Compound; Space group; System; Functional; Remark; Result
C vacancy near the SiO2 interface on both polar faces of 4H-SiC (model 3); -; 5.8 Å into the 4H-SiC from interface 2, the C face, (000-1), of 4H-SiC against SiO2, at a site bonded to 4 Si; HSE; one site in one model; "net spin moment (charge state +2) 0.00 μB; shortest distance across the vacancy, Si-Si (charge state +2) 3.13 Å"
vacant O site near the amorphous Al2O3/monolayer MoS2 interface; -; 6.2 Å into the amorphous Al2O3 from interface 1, at a site bonded to 3 Al; TASK; "one site in one model; shallow levels aren't counted; a nearby site is lower; a lower state of another sort isn't counted; includes a wider rearrangement of the stack; a lower structure may be missing"; stable charge across the gap of monolayer MoS2 2 e
Sn_5 cluster on the clean RuO2(110) surface; -; lowest flat-lying form; GGA-PBEsol; the slab's magnetism may be an artefact; "shortest Sn-Sn distance within the cluster 2.94 Å; shortest distance to a surface O atom 2.07 Å; net Bader charge on the cluster 3.88 e; net Hirshfeld spin moment on the cluster 0.0 μB; adhesion energy against the free cluster frozen in this shape (positive if bound) 9.82 eV"
gaseous sulfuryl chloride (SO2Cl2); -; "Cl atom (bonded to S; one of 2 alike), isolated molecule"; CCSD(T) with a fixed core hole on r2SCAN+rVV10 geometries; -; core-level Cl 2p3/2 binding-energy shift (relative to Cl bonded to H in gaseous HCl) 0.04 eV
rhombohedral AlLaO3; R-3c, rhombohedral; Mo interstitial defect, with the pure elements as reservoirs; HSE; "a lower state may be missing; the guest may have taken a host atom's site; an unsure finite-size correction; a hybrid suits this metal reservoir poorly; not checked against measurements"; formation energy with Fermi level at valence band top (charge +6) -5.66 eV
extra O atom at an interstitial site near the amorphous ZrO2/amorphous Al2O3 interface; -; 0.2 Å into the amorphous Al2O3 from interface 2, bonded to 1 Al + 1 O + 2 Zr at charge 0, bonded to 1 Al + 2 Zr at charge -2; HISS; "one site in one model; shallow levels aren't counted"; "stable charge with the Fermi level at the VBM of amorphous ZrO2 0.00 e; stable charge with the Fermi level at the CBM of amorphous ZrO2 -2 e"
splitting of surface-bound CH3OH into surface-bound CH3O and one hydrogen adatom on ruthenium (0001) precovered with methylcyclopentadienyl at an areal density of 1.9 nm⁻²; -; 1.59 nm² cell; rev-vdW-DF2; this method missed its lab check on clean surfaces' barriers; "activation barrier from the adsorbed reactant 0.58 eV; reverse activation barrier from the separately adsorbed products 1.41 eV"
monoclinic HfO2; -; defect pair of a substitutional Nb impurity at the Hf site and an O-site vacancy, charge -2, spin 1/2, on the O site with 4 Hf at a mean 2.20 Å, about C1 symmetry, nucleus: Nb with 6 O at 2.08 to 2.36 Å, part of the defect and with the most spin; PBEsol on HSE06 geometries; "transition-metal guests' couplings missed their lab check; the orbital term is left out, and may be large"; axial ⁹³Nb hyperfine coupling b (A∥ = a + 2b) -65.8 MHz
rutile TiO2 with 2 Y for Ti and 1 W for Ti in 16 formula units; -; lowest arrangement found, stress-free, space group P1, the ideal rutile cell's axes a ≤ b, single domain at 0 K and fixed strain; DFT-LDA; "the same calculation in r2SCAN+rVV10 missed its lab check; the rutile cell can't hold a distortion that may lower it; the cell is polar, so this may be a frozen ferroelectric's response; undoped rutile TiO2 comes out much too soft"; "mean static permittivity 154; static permittivity along a 132; static permittivity along b 122; static permittivity along c 209"
missing Si atom close to the SiO2/Si(111) heterointerface; -; 4.7 Å into the Si from interface 2, at a site bonded to 4 Si; TASK; "one site in one model; the same calculation in HSE06 missed its lab check"; "effective correlation energy U (charge 0) 1.06 eV; effective correlation energy U (charge -1) 0.53 eV"
zinc-blende InAs; F-43m; Pb on In's site, charge +1, no free-carrier scattering, 1e20 defects/cm³; r2SCAN + T-matrix and Boltzmann transport; "this method missed its lab check on dopants that give free carriers; the defect's scattering is probably a little low; the host's gap nearly or wholly closes in this functional"; "lattice thermal conductivity at 300 K (free paths limited by boundaries to 20 nm) 2.91 W/(m K); lattice thermal conductivity at 300 K (free paths limited by boundaries to 100 nm) 5.96 W/(m K); lattice thermal conductivity at 300 K (free paths limited by boundaries to 1000 nm) 11.3 W/(m K)"
GaSb; F-43m, cubic; Si substituting for Ga at the Sb core of a 30° Shockley partial, Burgers vector 1/6⟨112⟩, line along ⟨110⟩, glide plane (111), core structure: glide set, with its core atoms paired along the line, one defect per 17.3 Å of line; dielectric-dependent r2SCAN hybrid on r2SCAN geometries; "the same calculation in r2SCAN missed its lab check in Si; includes the potential of a charged line, which depends on the cell; an electronic state is unsure"; binding energy to the dislocation (positive if they attract, charge +1) 0.05 eV
cubic In2O3; -; substitutional Mn impurity at the In site, on the In site with 6 O neighbours at a mean 2.19 Å, net spin 3 μB at charge +1 and 4 μB at charge 0, in a metastable form at charge +1; HISS; "the host also self-traps holes; such barriers missed their lab check, and real ones can be far lower"; "classical capture barrier from the configuration-coordinate curves (hole capture at charge 0) 0.03 eV; Marcus capture barrier (hole capture at charge 0) 0.00 eV"
near-interface V_In in a pseudomorphic In0.5Ga0.5As/InP(001) heterostructure; -; 6.7 Å into the InP from interface 1, at a site bonded to 4 P, Fermi level at the VBM of In0.5Ga0.5As, against tetragonal In; HSE; "one site in one model; a hybrid's energy for a metal is a doubtful reference; not checked against measurements"; "formation energy (charge -2) 5.01 eV; formation energy (charge -3) 5.49 eV"
ZnGaInO4; P2/m, monoclinic; substitutional Re impurity at the Ga site, Ga and Zn ordered in rows, charge +1, spin 3/2, about C1 symmetry, nucleus: Ga with 4 O at 1.88 to 1.92 Å, 3.18 Å from the atom with the most spin; PBEsol on HSE06 geometries; -; "quadrupole coupling eQVzz/h of ⁶⁹Ga -11.2 MHz; net spin on the atom (in its Voronoi cell) 0.018 electrons"
SiICH3(ads) → CH3(ads) + SiI(ads) on mixed-terminated (Si/Ti) Ti5Si3(0001); -; -; rev-vdW-DF2; "the saddle has no imaginary mode on a rigid slab; the program warned about an electronic state"; "C-Si distance in the transition state (breaking bond) 3.58 Å; net Bader charge on the adsorbate in the transition state -1.10 e; zero-point correction to the forward barrier -0.08 eV"